Simulation summary

Li<sub>2</sub>VI<sub>3</sub>F (space group Immm, #71); GGA-PBEsol; volume 25.2 Å³ per atom
HfTi2C2 (space group R-3m); GGA-PBEsol; bulk modulus 159 GPa